Computed values

Task: estimate the revPBE+D3(BJ) result for the (010) facet of RbBSe₃ (P2₁/c) (thickness t = 18.4 Å) (remark: doubtful: it includes the strain energy of another functional's geometry).
Answer: surface energy 0.31 J/m2